Crystal  Symmetry  Functional  Result  experiment
La3ZnO  Imma  phonons alone in r²SCAN, at 300 K  electron mean free path λ (300 K) 2.6 nm; electron-phonon resistivity ρe-ph at T = 300 K 96.77 μΩ cm  -
Li3Cd  I4/mmm  phonons alone in PBEsol, at 300 K  electron mean free path λ (300 K) 9.1 nm  -
orthorhombic zirconium copper carbide (Zr3CuC)  Cmcm  phonons alone in PBEsol, at 300 K  electron mean free path λ (300 K) 5.0 nm  -
CeMg2Si2-type BaPd2As2  -  phonons alone in PBEsol, at 300 K  electron mean free path λ (300 K) 6.2 nm  -
cubic magnesium hafnium nitride (MgHf3N4)  Pm-3m  the Boltzmann equation for a metal (on r²SCAN's electron-phonon coupling, with PBEsol's spin-orbit correction)  electron mean free path λ (300 K) 7.9 nm; electron-phonon resistivity ρe-ph at T = 300 K 16.50 μΩ cm; line resistivity at 8 nm linewidth and 300 K (square cross-section, r2SCAN with any spin-orbit coupling correction) 25.0 μΩ cm; Drude momentum relaxation time of electrons at 300 K in r2SCAN, with any spin-orbit coupling correction included 6.6 fs; resistivity anisotropy ρ_max/ρ_min (r2SCAN, with any spin-orbit correction) 1.00; lowest principal value of ρe-ph at 300 K from r2SCAN with any correction for spin-orbit interaction 16.50 μΩ cm  -
rhombohedral scandium tin phosphide (Sc2SnP)  R-3m  phonons alone in PBEsol, at 300 K  electron mean free path λ (300 K) 7.0 nm  -
beta-W  -  the Boltzmann equation for a metal (on r²SCAN's electron-phonon coupling, with PBEsol's spin-orbit correction)  electron mean free path λ (300 K) 9.9 nm; electron-phonon resistivity ρe-ph at T = 300 K 26.36 μΩ cm; line resistivity at 8 nm linewidth and 300 K (square cross-section, r2SCAN with any spin-orbit coupling correction) 53.0 μΩ cm; Drude momentum relaxation time of electrons at 300 K in r2SCAN, with any spin-orbit coupling correction included 17.9 fs; resistivity anisotropy ρ_max/ρ_min (r2SCAN, with any spin-orbit correction) 1.00; lowest principal value of ρe-ph at 300 K from r2SCAN with any correction for spin-orbit interaction 26.36 μΩ cm  resistivity 200 μΩ cm (β-W (A15), metastable phase stabilised by small amounts of oxygen)
V4C3  Cmmm  phonons alone in PBEsol, at 300 K  electron mean free path λ (300 K) 4.6 nm  -
BaMg2Sn2  P4/nmm  phonons alone in PBEsol, at 300 K  electron mean free path λ (300 K) 8.6 nm  -
Hf4CN3  R-3m  phonons alone in PBEsol, at 300 K  electron mean free path λ (300 K) 7.4 nm  -
Ti3AlC2  P63/mmc  phonons alone in PBEsol, at 300 K  electron mean free path λ (300 K) 12.1 nm  -
rammelsbergite (NiAs2)  Pnnm  phonons alone in PBEsol, at 300 K  electron mean free path λ (300 K) 10.3 nm  -
D019 YAl3  -  phonons alone in PBEsol, at 300 K  electron mean free path λ (300 K) 9.9 nm  -
beta1-NdMg3  -  phonons alone in PBEsol, at 300 K  electron mean free path λ (300 K) 8.1 nm  -
BaMg2Si2  I4/mmm  phonons alone in PBEsol, at 300 K  electron mean free path λ (300 K) 9.6 nm  -
Y4AgIn3  Im-3m  phonons alone in r²SCAN, at 300 K  electron mean free path λ (300 K) 4.4 nm  -
orthorhombic zirconium germanide (ZrGe2)  Cmcm  phonons alone in PBEsol, at 300 K  electron mean free path λ (300 K) 10.4 nm  -
Ti2CN  R-3m  phonons alone in PBEsol, at 300 K  electron mean free path λ (300 K) 7.7 nm  -
anti-CdI2-type Ti2O  P-3m1  phonons alone in PBEsol, at 300 K  electron mean free path λ (300 K) 7.2 nm  -
orthorhombic erbium ruthenium silicide (Er2Ru3Si5)  Ibam  phonons alone in PBEsol, at 300 K  electron mean free path λ (300 K) 4.1 nm  -
orthorhombic CaPtIn intermetallic  Pnma  the Boltzmann equation for a metal (on r²SCAN's electron-phonon coupling, with PBEsol's spin-orbit correction)  electron mean free path λ (300 K) 9.1 nm; ρph(300 K) from r2SCAN with any SOC correction 22.21 μΩ cm; line resistivity at 8 nm linewidth and 300 K (square cross-section, r2SCAN with any spin-orbit coupling correction) 26.3 μΩ cm; Drude momentum relaxation time of electrons at 300 K in r2SCAN, with any spin-orbit coupling correction included 14.0 fs; resistivity anisotropy ρ_max/ρ_min (r2SCAN, with any spin-orbit correction) 1.86; lowest principal value of ρe-ph at 300 K from r2SCAN with any correction for spin-orbit interaction 15.61 μΩ cm  -
hexagonal hafnium mercury nitride (Hf2HgN)  P63/mmc  phonons alone in r²SCAN, at 300 K  electron mean free path λ (300 K) 9.0 nm  -
monoclinic nickel palladium silicide (NiPdSi2)  P21/m  phonons alone in PBEsol, at 300 K  electron mean free path λ (300 K) 9.5 nm  -
L21 ScPd2Al  -  phonons alone in PBEsol, at 300 K  electron mean free path λ (300 K) 5.3 nm  -
orthorhombic Sc5Ni2Al3 intermetallic  Cmcm  phonons alone in PBEsol, at 300 K  electron mean free path λ (300 K) 2.8 nm  -
trigonal Ge2Se3  P-3m1  phonons alone in PBEsol, at 300 K  electron mean free path λ (300 K) 4.4 nm  -
rhombohedral La2MgAl3 intermetallic  R-3m  phonons alone in r²SCAN, at 300 K  electron mean free path λ (300 K) 6.3 nm; electron-phonon resistivity ρe-ph at T = 300 K 34.22 μΩ cm  -
hexagonal niobium vanadium boride (Nb2VB6)  P6/mmm  phonons alone in PBEsol, at 300 K  electron mean free path λ (300 K) 7.9 nm  -
tetragonal scandium tantalum carbide (ScTa4C4)  I4/m  phonons alone in PBEsol, at 300 K  electron mean free path λ (300 K) 17.8 nm  -
monoclinic Ag8Sn3 intermetallic  C2/m  phonons alone in r²SCAN, at 300 K  electron mean free path λ (300 K) 9.5 nm  -
orthorhombic CaNiIn2 intermetallic  Cmcm  phonons alone in r²SCAN, at 300 K  electron mean free path λ (300 K) 10.5 nm; ρph(300 K) from r2SCAN with any SOC correction 14.85 μΩ cm  -
orthorhombic LuPdGa intermetallic  Pnma  the Boltzmann equation for a metal (on r²SCAN's electron-phonon coupling, with PBEsol's spin-orbit correction)  electron mean free path λ (300 K) 4.63 nm; ρph(300 K) from r2SCAN with any SOC correction 34.22 μΩ cm; line resistivity at 8 nm linewidth and 300 K (square cross-section, r2SCAN with any spin-orbit coupling correction) 35.0 μΩ cm; Drude momentum relaxation time of electrons at 300 K in r2SCAN, with any spin-orbit coupling correction included 7.5 fs; resistivity anisotropy ρ_max/ρ_min (r2SCAN, with any spin-orbit correction) 2.11; lowest principal value of ρe-ph at 300 K from r2SCAN with any correction for spin-orbit interaction 26.41 μΩ cm  -